compound & case & theory & remark & result \\
\hline
amorphous In-Zn oxide (In:Zn = 5:1) & O atom (bonded to 3 In and 1 Zn; 2.96 Å from the defect) at an O vacancy holding one H (charge +1; as H on metal; the missing O was bonded to 1 In and 2 Zn; nearest metals Zn at 1.8 Å, Zn at 1.9 Å, In at 2.0 Å, In at 3.2 Å and In at 3.7 Å) & r2SCAN meta-GGA & not checked against measurements; a learned potential made the glass; without the cell's charged background, about 0.2 eV higher per unit of positive charge; with the core hole its sign may differ & ΔEB(O 1s, initial state) with respect to the pristine-film O average 0.33 eV; initial-state O 1s core-level binding energy shift relative to the same atom in the defect-free structure 0.03 eV \\
Ir(111) surface with a 1/4 ML (2×2) oxygen overlayer in fcc hollow sites & surface O atom (bonded to Ir, and to Ti of the adsorbate; 0.8 Å above the adsorbate-free surface's top heavy atom) beside reacted TiBr4 (split into Br3Ti (on Ir and O) and Br (on Ir)), coverage 0.98 per nm² & PBEsol ΔSCF on r2SCAN+rVV10 geometries & its lab check passed, but had no case like this; other products may be lower & O 1s core-level binding energy (CLBE, Fermi-level reference, aligned to one measured peak) 529.51 eV \\